Q: What does r2SCAN meta-GGA give for orthorhombic FeB [No. 63]?
A: The mass per unit volume is 6.87 g/cm³, the decomposition energy (negative if stable) is -51 meV per atom, the cohesive energy per atom is 5.69 eV/atom and the density of states at the Fermi energy is 0.46 per eV per atom.
Experiment gives FeB (Pnma) a density of 6.706 g/cm³ (X-ray).

Q: What does r2SCAN meta-GGA give for rhombohedral In2Mg3S6 [No. 146]?
A: The mass per unit volume is 3.01 g/cm³, the decomposition energy (negative if stable) is 55 meV per atom and the cohesive energy per atom is 3.73 eV/atom.

Q: What does r2SCAN+D4 give for cubic Y4As3 [No. 220]?
A: The mass per unit volume is 5.86 g/cm³, the decomposition energy (negative if stable) is 101 meV per atom and the density of states at the Fermi energy is 0.91 per eV per atom.

Q: What does r2SCAN meta-GGA give for PbZrO4 [P2/c]?
A: The mass per unit volume is 7.64 g/cm³, the decomposition energy (negative if stable) is 35 meV per atom and the cohesive energy per atom is 5.63 eV/atom.

Task: estimate the r2SCAN meta-GGA result for orthorhombic Ga4Sb2O9 [No. 55].
Answer: mass per unit volume 5.77 g/cm³, decomposition energy (negative if stable) -2 meV per atom and cohesive energy per atom 4.66 eV/atom

Task: estimate the r2SCAN meta-GGA result for tetragonal AlCdAgTe3 [No. 122].
Answer: mass per unit volume 5.43 g/cm³, decomposition energy (negative if stable) 6 meV per atom and cohesive energy per atom 2.86 eV/atom

Task: estimate the r2SCAN meta-GGA result for orthorhombic Nd5AsSe4 [No. 71].
Answer: mass per unit volume 6.89 g/cm³, decomposition energy (negative if stable) 8 meV per atom and density of states at the Fermi energy 0.46 per eV per atom

Task: estimate the r2SCAN meta-GGA result for monoclinic GaMg3Sr [No. 11].
Answer: mass per unit volume 2.90 g/cm³, decomposition energy (negative if stable) 26 meV per atom, cohesive energy per atom 2.16 eV/atom and density of states at the Fermi energy 0.47 per eV per atom

Q: What does r2SCAN+rVV10 give for rhombohedral ZnHgSeS [No. 160]?
A: The mass per unit volume is 6.54 g/cm³, the decomposition energy (negative if stable) is 84 meV per atom and the cohesive energy per atom is 2.58 eV/atom.

Q: What does HSE06 hybrid DFT give for monoclinic GaY3Te2 [No. 12]?
A: The mass per unit volume is 5.76 g/cm³ and the decomposition energy (negative if stable) is 20 meV per atom.

Q: What does r2SCAN+D4 give for tetragonal Nb2Te [No. 129]?
A: The mass per unit volume is 7.96 g/cm³, the decomposition energy (negative if stable) is 5 meV per atom and the density of states at the Fermi energy is 0.75 per eV per atom.

Task: estimate the r2SCAN meta-GGA result for triclinic Pd13Se2 [No. 2].
Answer: mass per unit volume 11.04 g/cm³, decomposition energy (negative if stable) 39 meV per atom, cohesive energy per atom 3.97 eV/atom and density of states at the Fermi energy 0.81 per eV per atom

Q: What does r2SCAN meta-GGA give for Zr8Sn [Cmcm]?
A: The mass per unit volume is 6.79 g/cm³, the decomposition energy (negative if stable) is 40 meV per atom, the cohesive energy per atom is 5.57 eV/atom and the density of states at the Fermi energy is 0.96 per eV per atom.

Task: estimate the r2SCAN meta-GGA result for orthorhombic Pt5Mg3 [No. 65].
Answer: mass per unit volume 14.19 g/cm³, decomposition energy (negative if stable) 1 meV per atom, cohesive energy per atom 4.96 eV/atom and density of states at the Fermi energy 0.49 per eV per atom

Task: estimate the r2SCAN+rVV10 result for hexagonal Ga3Sc10Te3 [No. 189].
Answer: mass per unit volume 5.04 g/cm³, decomposition energy (negative if stable) 19 meV per atom, cohesive energy per atom 4.51 eV/atom and density of states at the Fermi energy 0.57 per eV per atom

Task: estimate the r2SCAN meta-GGA result for LaHg6 [P4/mmm].
Answer: mass per unit volume 11.91 g/cm³, decomposition energy (negative if stable) 21 meV per atom, cohesive energy per atom 1.24 eV/atom and density of states at the Fermi energy 0.51 per eV per atom

Task: estimate the r2SCAN meta-GGA result for rhombohedral MgTeO3 [No. 148].
Answer: mass per unit volume 4.53 g/cm³, decomposition energy (negative if stable) 51 meV per atom and cohesive energy per atom 4.36 eV/atom

Q: What does r2SCAN+rVV10 give for AlPO4 [I-4]?
A: The mass per unit volume is 2.28 g/cm³, the decomposition energy (negative if stable) is 21 meV per atom and the cohesive energy per atom is 5.98 eV/atom.
Experiment gives AlPO4 (P3121) a density of 2.57 g/cm³ (printed as specific gravity).

Q: What does r2SCAN meta-GGA give for Fe8Ir [I4/mmm]?
A: The mass per unit volume is 9.73 g/cm³, the decomposition energy (negative if stable) is 5 meV per atom, the cohesive energy per atom is 5.01 eV/atom and the density of states at the Fermi energy is 0.67 per eV per atom.

Task: estimate the r2SCAN+U result for popovite (Cu5O10As2).
Answer: mass per unit volume 5.13 g/cm³ and decomposition energy (negative if stable) 14 meV per atom

Q: What does r2SCAN meta-GGA give for orthorhombic MoSr3O6 [No. 36] (nonmagnetic calculation)?
A: The mass per unit volume is 4.15 g/cm³ and the cohesive energy per atom is 5.56 eV/atom.

Q: What does r2SCAN meta-GGA give for tetragonal AlCo2 [No. 123]?
A: The mass per unit volume is 7.06 g/cm³, the decomposition energy (negative if stable) is 40 meV per atom, the cohesive energy per atom is 4.67 eV/atom and the density of states at the Fermi energy is 0.54 per eV per atom.

Q: What does rev-vdW-DF2 give for orthorhombic In4IrBa [No. 51]?
A: The mass per unit volume is 8.57 g/cm³, the decomposition energy (negative if stable) is -9 meV per atom and the density of states at the Fermi energy is 0.33 per eV per atom.

Q: What does r2SCAN+rVV10 give for cubic BeZn3Te4 [No. 215]?
A: The mass per unit volume is 5.58 g/cm³, the decomposition energy (negative if stable) is 12 meV per atom and the cohesive energy per atom is 2.87 eV/atom.